Calculated properties

r²SCAN+rVV10 predicts that In$_3$AsS$_3$(010) surface (space group Cm) has a valence band maximum below the vacuum level of 5.88 eV.
Boltzmann equation in PET-OMat, on a structure that the potential relaxed and DFT didn't gives VTa$_2$O$_6$ (space group Pbcn) (temperature: 300) an orientationally averaged κ$_{ph}$ at T = 300 K from the BTE with MLIP force constants of 6.91 W m⁻¹ K⁻¹, a MLIP-BTE average κ$_{lat}$ at 300 K with no isotope scattering of 6.91 W m⁻¹ K⁻¹, an average phonon linewidth as a percentage of frequency at 300 K from a BTE calculation with a machine learning potential (MLP) of 1.47 %, a fractional contribution of the wave-like channel to κ$_{ph}$ at T = 300 K from the BTE using a machine-learning potential (MLP) of 5.64 %, a 4ph share of the total scattering rate of heat-carrying phonons at 300 K (phonon BTE with an ML potential) of 3.2 % and a phonon mean free path at 50% cumulative lattice thermal conductivity at 300 K (BTE, machine-learning potential) of 54.8 nm.